| formula | space group | case | functional | remark | result |
|---|---|---|---|---|---|
| CoGe2 | No. 140 | - | r2SCAN | - | incompressibility 144 GPa |
| Cs2(N3)Cl | P4/mbm | (101) surface | r²SCAN+rVV10 | - | specific surface energy 0.30 J/m^2 |
| SmRh2Ge2 | No. 139 | - | PBEsol+DMFT at 600 K with a fixed double counting | 4f levels left out | smaller of the magnetic-ion shares of the valence and conduction band edge states in DMFT, taken as 0 when no gap exists or a wide band sets it 0.00 % |
| Cr5Ga | No. 164 | (01-12)-oriented surface | r2SCAN | - | specific surface energy 2.22 J/m^2 |